| Formula | Space group | Case | Method | Remark | Result |
|---|---|---|---|---|---|
| CH3CH(CH3)OH(ads) → CH3CH(CH3)O(ads) + H(ads) on the W(110) surface | - | - | harmonic transition-state theory on r2SCAN+rVV10//rev-vdW-DF2 | the same calculation in rev-vdW-DF2 missed its lab check on barriers | log10 of the rate constant of the forward reaction in s⁻¹ at 200 °C 11.4; log10 of the rate constant of the forward reaction in s⁻¹ at 300 °C 11.6; log10 of the rate constant of the forward reaction in s⁻¹ at 400 °C 11.8; common logarithm of the rate constant of the back reaction in s⁻¹ per site, at 300 °C and unit coverages -3.9; log10 of the reaction probability per incident gas molecule at 300 °C 0.0 |
| hexagonal elemental ruthenium (Ru) | P63/mmc | Ag_Ru at the (0001) I1 stacking fault | DFT-r2SCAN | - | Bader charge of Ag at the site nearest the fault plane -0.12 e; distance between silver and its closest atom, for Ag on the site nearest the fault plane 2.715 Å; Bader charge of Ag far from the fault -0.12 e; Ag nearest-neighbour distance far from the fault plane 2.696 Å; defect relaxation volume away from the fault, in the bulk-like region 3.0 Å3 |
| B2H6 on fluorinated α-Al2O3(0001) with 15.3 bridging F/nm² | - | coverage 0.73 per nm², intact | ωB97M-V//r2SCAN+rVV10 | not checked against measurements | binding energy to the surface (negative if bound) -0.23 eV |
| amorphous In-Zn oxide (In:Zn = 1:2) | - | O atom (of a hydroxyl; neighbours Zn at 2.04 Å (which has 4 O), In at 2.17 Å (6 O), In at 2.24 Å (5 O); H at 0.979 Å; 0.98 Å from the defect) at interstitial H (charge +1; as a hydroxyl; nearest metals Zn at 2.5 Å, In at 2.5 Å, In at 2.7 Å, In at 2.7 Å and In at 2.8 Å) | HSE06 ΔSCF on r2SCAN geometries | a learned potential made the glass; without the cell's charged background, about 0.2 eV higher per unit of positive charge | O 1s XPS binding energy shift vs. the mean over O atoms in the defect-free film 1.85 eV |
| non-crystalline InGaZnO4 carrying 6.9 OH per nm² of surface | - | In atom (bonded to 2 O of the surface) of intact adsorbed InCp, coverage 0.86 per nm² | PBEsol ΔSCF on r2SCAN+rVV10 geometries | not checked against measurements; one small patch, and a learned potential made the glass; the surface is metastable, as it has a lower form; partly dissociated, with a bond stretched by over 18% | core-level In 3d5/2 binding-energy shift (relative to In bonded to 5 C in gaseous InCp) -1.19 eV |
| cubic germanium (Ge) | Fd-3m | in shear on (111) along [11-2], other stresses relaxed | DFT-r2SCAN | - | strain along the plane normal under 1.4% shear 0.0 %; strain along the plane normal under 3.5% shear 0.0 %; strain along the plane normal under 7% shear 0.1 %; strain along the plane normal under 10.5% shear 0.3 %; strain along the plane normal under 14% shear 0.3 %; strain along the plane normal under 17.5% shear 0.4 % |
| Al adatom on a free-standing 1H-MoSe2 monolayer with two neighbouring V_Se2 column vacancies, top and bottom Se missing in each | - | - | RPBE on r2SCAN+rVV10 geometries | not checked against measurements; leaving the opening costs more | penetration barrier through the sheet from the most stable site 0.20 eV |
| neutral Na atom interacting with a neutral Te atom in vacuum | - | lowest electronic state found, head-on collision, by centre-of-mass energy | scalar-relativistic ωB97M-V | not checked against measurements | closest-approach distance at 1 eV 1.996 Å; closest-approach distance at 3 eV 1.847 Å; closest-approach distance at 10 eV 1.577 Å; closest-approach distance at 30 eV 1.283 Å; closest-approach distance at 100 eV 0.997 Å; closest-approach distance at 300 eV 0.761 Å |
| the reaction Ti(CH3CH(CH3)O)3(NH)* + H* → Ti(CH3CH(CH3)O)2(NH)* + CH3CH(CH3)OH* on N/Ti-terminated TiN(100) | - | - | harmonic transition-state theory on rev-vdW-DF2 | this method missed its lab check on barriers; the saddle is only one stage's, and another may be higher; DFT didn't follow the whole path | log10 of the forward rate constant in site⁻¹ s⁻¹ at 200 °C and unit coverages -1.9; log10 of the forward rate constant in site⁻¹ s⁻¹ at 300 °C and unit coverages 0.8; log10 of the forward rate constant in site⁻¹ s⁻¹ at 400 °C and unit coverages 2.6; common logarithm of the rate constant of the back reaction in s⁻¹ per site, at 300 °C and unit coverages 10.3 |
| gas-phase reaction Y(tBu)3 → YH(tBu)2 + Me2C=CH2 | - | - | CCSD(T)//PBE0-D3(BJ) | not checked against measurements | ΔH_298K for the reaction 93.1 kJ mol⁻¹ |
| the gas-phase dissociative electron attachment e⁻ + Mg(allyl)2 → Mg(allyl) + allyl⁻ | - | - | B2GP-PLYP-D3(BJ)//ωB97X-D3(BJ) | not checked against measurements | thermochemical threshold at 0 K 1.72 eV |
| gas-phase reaction BMe3(NHMe2) → BMe3 + HNMe2 | - | - | a collision-limit estimate on PBE0-D3(BJ) | not checked against measurements; at the collision or kT/h limit | log10 of an upper bound on the high-pressure rate constant in s⁻¹ at 400 °C 13.1 |
| self-trapped holes (a peroxide at charge +2) in amorphous In2O3 | - | on atoms within a few Å of an O site at the top of the valence band, originally bonded to In at 2.06 Å, In at 2.15 Å, In at 2.17 Å | HISS | a learned potential made the glass; not checked against measurements, and a related check on crystals missed; a single hole may be bound too weakly; one site in one model | (+2/+1) CTL below the CBM 1.02 eV; (+1/0) CTL below the CBM 1.65 eV; (+2/+1) CTL above the VBM 1.82 eV; (+1/0) CTL above the VBM 1.18 eV |
| H-terminated Si(110) (one H per surface Si atom) | - | etch step Cl2(g) → Cl (on a further Si) + Cl (on the site's own Si and its neighbour H), with the surface's Si-H (the named bond) parted (the first reaction of Cl2 near the Si-H end group's bond of (*Si)(*SiH)2SiH), 1.25 nm² cell | rev-vdW-DF2//r2SCAN+rVV10 | not checked against measurements | binding energy of the reactant to the surface (negative if bound) -0.22 eV; ΔE_rxn from isolated reactants to product -0.50 eV |
| P21/c monoclinic phase of HfO2 with Sn dopants occupying 3.12% of cation sites | - | stress-free, one quasi-random Hf31SnO64 cell | DFT-r2SCAN | not checked against measurements | mean high-frequency relative permittivity 4.54 |
| NiAl(110) (clean surface) | - | I atom (in I3Ti; bonded to Ti; one of 2 alike) of reacted TiI4 (split into I3Ti (on Ni) and I (on Al and Ni)), coverage 1.08 per nm² | r2SCAN on r2SCAN+rVV10 geometries | other products may be lower | net Bader charge of the iodine atom in the ground state -0.51 e; q_Bader(I) with the core hole (hole charge included) -0.01 e; Bader electrons gained by the adsorbate upon core-hole creation (overestimates the charge transfer) 0.72 |
| MoOCl2(ads) on Mo(321) | - | - | detailed balance with unit sticking on optB88-vdW//rev-vdW-DF2 | the same calculation in rev-vdW-DF2 missed its lab check on binding energies; some starts fell apart, so it may be short-lived | log10(kd/s⁻¹) for desorption at 200 °C -46.0; log10(kd/s⁻¹) for desorption at 300 °C -34.7; log10(kd/s⁻¹) for desorption at 400 °C -26.8 |
| amorphous HfO2 with 6.7 OH per nm² | - | reaction [CH3O3S]* + HfCp(NMe2)3 → NMe2* + [CH3O3S]Hf(C5H5)(NMe2)2* (HfCp(NMe2)3 = (cyclopentadienyl)tris(dimethylamido)hafnium) at a full inhibitor layer of methanesulfonic acid (bound by MeSO3H + OH* → CH3SO3* + H2O; 4.2 per nm²), 1.19 nm² cell | HSE06-D3(BJ)//r2SCAN+rVV10 | not checked against measurements; from a constrained structure, not a true saddle; one patch of a glass that a learned potential made | transition-state energy relative to the separated reactants 1.12 eV; activation energy Ea referenced to the adsorbed state 1.99 eV |
| hexafluoroacetylacetone (enol) adsorbed on bare cubic TaN(100), distorted | - | coverage 0.65 per nm², intact | vdW-DF2 | the same calculation in r2SCAN+rVV10 missed its lab check; the thin slab distorts; the surface is metastable, as it has a lower form | binding energy to the surface (negative if bound) -3.21 eV |
| gas-phase dissociation MoCl4(NCMe)2⁻ → MoCl3(NCMe)2 + Cl⁻ | - | NCMe: acetonitrile | ωB97M-V//ωB97X-D3(BJ) | not checked against measurements | dissociation energy at 0 K 1.88 eV |
| α-PdCl2(110) | - | 1.55 nm² cell | r2SCAN+rVV10 | - | valence band edge of the slab, referenced to the vacuum level -6.67 eV; CBM of the slab vs. vacuum -5.50 eV |
| amorphous In-Ga-Zn oxide (In:Ga:Zn = 1:3:6) | - | Zn atom (bonded to 5 O at 1.96 to 2.35 Å), defect-free, quenched sample 3 | DFT-r2SCAN | such values missed their lab check; a learned potential made the glass | electric quadrupole interaction constant C_Q(⁶⁷Zn) 34.3 MHz; EFG asymmetry parameter η 0.81 |
| a-Si3N4 with 4.3 NH2/nm² and 4.3 NH/nm² | - | reaction hexyne → C6H10* (in which the surface's Si-N bond parts; hexyne = 3-hexyne), 1.16 nm² cell | HSE06-D3(BJ)//r2SCAN+rVV10 | not checked against measurements; its edge-sharing tetrahedra may be unusually reactive; one patch of a glass that a learned potential made; the reference surface relaxed to a lower form; the slab has a lower form; the surface rearranged as it relaxed | E(adsorbed products) − E(separated reactants), with the surface annealed -1.89 eV |
| antipolar orthorhombic (Pbca) ZrO2 with Y on 6.25% of the cation sites and compensating vacancies on 1.56% of the O sites | - | clamped to the polar phase's (001) plane at +2% biaxial strain, in its own lowest orientation, one quasi-random Zr30Y2O63 cell | r2SCAN+rVV10 | - | mean atomic charge of Y from Bader analysis 2.24 e; mean atomic charge of Zr from Bader analysis 2.69 e; mean atomic charge of O from Bader analysis -1.35 e |
| 1,3-dimethylimidazol-2-ylidene adsorbed on amorphous SiO2 with 2.1 OSiMe3 and 2.1 OH per nm² | - | coverage 0.69 per nm², intact | r2SCAN+rVV10 | distant slab atoms move, so it may depend on the cell's size; one small patch, and a learned potential made the glass; the surface is metastable, as it has a lower form; at best metastable, as a reacted form is lower in r2SCAN+rVV10; a bond of the surface opens | surface preparation energy (distortion to the adsorption geometry) 5.07 eV; distortion energy of the adsorbate, E_dist,ads 0.22 eV; adsorbate-surface interaction energy relative to the deformed fragments -6.08 eV; adsorption energy contribution from nonlocal vdW correlation -0.69 eV |
| Si0.5Ge0.5(100)-(2×1) with one H per dimer atom | - | etch step (*Ge)SiF3 + HF(g) → *GeH + SiF4(g) (HF breaking the last Si-Ge back bond; once the site has reacted with 2 HF), at a site where one Si atom starts bonded to F at 1.58, F at 1.59, F at 1.59, Ge at 2.37 Å, 1.22 nm² cell | transition-state theory on ωB97M-V//r2SCAN+rVV10 | r2SCAN+rVV10 missed its lab check on barriers; one random arrangement of the alloy | lg(r/s⁻¹) per free surface site at 25 °C, starting from the gas at a pressure of 1 Torr -19.5; lg(r/s⁻¹) per free surface site at 250 °C, starting from the gas at a pressure of 1 Torr -10.1; lg(r/s⁻¹) per free surface site at 600 °C, starting from the gas at a pressure of 1 Torr -4.9; log10 of the first-order rate constant in s⁻¹ for reaction of the adsorbed reactant at 25 °C -13.9; log10 of the first-order rate constant in s⁻¹ for reaction of the adsorbed reactant at 250 °C -2.9 |
| m-zirconium(IV) oxide | - | Zr vacancy (VZr), net spin 1 μB at charge -3 and 0 μB at charge -4 | HISS | one charge is never the lowest (negative U); such barriers missed their lab check, and real ones can be far lower | electron capture barrier Eb (classical, CCD, initial charge state q = -3) 0.60 eV; Marcus activation energy for electron capture by the defect in charge state -3 0.62 eV |
| metathesis reaction RuCl4 + AlH3 → RuHCl3 + AlH2Cl in the gas phase | - | - | ωB97X-D3(BJ) | - | r(Al-H) for the reacting bond of reactant 2 1.59 Å; Mayer bond index for the Al-H bond that reacts in the second reactant 0.95; aluminum partial charge in reactant 2 (Hirshfeld scheme) 0.49 e |
| gas-phase dissociation TiCl3(NEt2)⁺ → TiCl3⁺ + NEt2 | - | - | ωB97M-V//ωB97X-D3(BJ) | not checked against measurements; the ion is at best metastable | dissociation energy at 0 K 3.52 eV |
| [110]-axis ATGB with a 55.9° tilt angle and (-1 1 11)/(-7 7 5) boundary planes in CsCl-structure RuAl | - | - | RPBE | not checked against measurements | EGB 1.51 J m⁻² |
| neutral Sr atom interacting with a neutral Tl atom in vacuum | - | lowest electronic state found, relative to the separate atoms | scalar-relativistic CCSD(T) | not checked against measurements; lacks spin-orbit coupling, which matters here | interaction energy at a separation of 1.1 Å 180.2 eV; interaction energy at a separation of 1.2 Å 120.6 eV; interaction energy at a separation of 1.3 Å 82.46 eV; interaction energy at a separation of 1.4 Å 57.34 eV; interaction energy at a separation of 1.5 Å 40.35 eV; interaction energy at a separation of 1.6 Å 28.67 eV |
| SiClN(C(CH3)(NCH3))(CH3) adsorbed on Ni/Si-terminated NiSi(010) (axes b < a < c) | - | - | r2SCAN+rVV10//rev-vdW-DF2 | the same calculation in rev-vdW-DF2 missed its lab check; some starts fell apart, so it may be short-lived | ΔEf (references: CH4(g), NH3(g), SiH4(g), HCl(g), H2(g)) 1.12 eV |